Calculated properties

* ordered RbSi0.5Ge0.5H3 (Pm): r2SCAN+SOC electron band mass 0.66 m_0
* Ba2Ag5AsSe5S (Cm): HSE06 electron band mass 0.50 m_0